DFT results

AM05 predicts that MnFe2CuTe4 (P-42m, No. 111) (remark: not the ground state; doubtful: it includes the strain energy of another functional's geometry) has an energy relative to the composition-weighted average of MnCu3Te4 and MnFe3Te4 in their P-43m forms of -4.886 meV/atom.